Simulation summary

Formula & System & Method & Remark & ⁷¹Ga quadrupolar coupling constant C_Q [MHz] \\
\hline
a-InGaZnO4 (low density, 5.53 g/cc) & Ga atom (bonded to 4 O; to 6 O without the defect; 2.09 Å from the defect) at an O vacancy (charge +2; the missing O was bonded to 2 Ga and 1 Zn; nearest metals Ga at 1.8 Å, Zn at 2.0 Å, Ga at 2.1 Å, Ga at 3.3 Å and Ga at 3.7 Å) & LAK on r²SCAN geometries & such values missed their lab check; a learned potential made the glass & 19.9 \\